Computed values

| crystal | symmetry | functional | mean atoms-in-molecules (AIM) charge on Y [e] | mean atoms-in-molecules (AIM) charge on Zn [e] | mean atoms-in-molecules (AIM) charge on In [e] | mean atoms-in-molecules (AIM) charge on Al [e] |
|---|---|---|---|---|---|---|
| Y2Zn2InAl | Cm | r2SCAN | 1.55 | -1.06 | -0.95 | -0.03 |